Computed values

* alpha-Al2O3 (R-3c), Zn on Al's site next to interstitial H, charge +1, spin 1/2, about C1 symmetry, nucleus: O with 4 Al at 1.88 to 2.04 Å, 2.45 Å from the atom with the most spin: DD-PBE0 on HSE06 geometries ¹⁷O isotropic hyperfine coupling constant -24.5 MHz, ¹⁷O dipolar hyperfine coupling T (A∥ = a_iso + 2T) -25.1 MHz, ¹⁷O quadrupole coupling constant -1.04 MHz, atomic spin population (Voronoi partitioning) 0.142 electrons
* alpha-quartz SiO₂ (P3₂21, No. 154), Li-Ga pair (Liᵢ–Ga_Si), charge +1, spin 1/2, about C1 symmetry, nucleus: O with 2 Si at 1.59 to 1.64 Å, 2.54 Å from the atom with the most spin: DD-PBE0 on HSE06 geometries (remark: HSE06, which gave the structure, may spread the hole too far) ¹⁷O isotropic hyperfine coupling constant -3.59 MHz, ¹⁷O dipolar hyperfine coupling T (A∥ = a_iso + 2T) -7.56 MHz, ¹⁷O quadrupole coupling constant -5.35 MHz, atomic spin population (Voronoi partitioning) 0.037 electrons
* ordered Hf₀.₅Zr₀.₅O₂ (Pc, No. 7), W-Sc pair (WHf–ScHf), polar orthorhombic phase, Hf and Zr in alternate (001) planes, charge 0, spin 1/2, about C1 symmetry, nucleus: O with 1 W at 1.94 Å, 1 Hf at 2.23 Å and 1 Zr at 2.23 Å, 1.94 Å from the atom with the most spin: PBEsol on HSE06 geometries ¹⁷O isotropic hyperfine coupling constant 2.08 MHz, ¹⁷O dipolar hyperfine coupling T (A∥ = a_iso + 2T) -8.49 MHz, ¹⁷O quadrupole coupling constant 3.44 MHz, atomic spin population (Voronoi partitioning) 0.065 electrons
* HfO₂ (Pca2₁, No. 29), Si-Mg pair (SiHf–MgHf), charge -3, spin 1/2, about C1 symmetry, nucleus: O with 1 Si at 1.70 Å and 2 Hf at 2.08 to 2.23 Å, 1.7 Å from the atom with the most spin: HSE (remark: the electron may be partly the host's own) ¹⁷O isotropic hyperfine coupling constant -43.7 MHz, ¹⁷O dipolar hyperfine coupling T (A∥ = a_iso + 2T) -6.82 MHz, atomic spin population (Voronoi partitioning) 0.042 electrons, s-orbital spin population in the atom's PAW sphere 0.005 electrons, local p-channel spin population (PAW-sphere projection) 0.029 electrons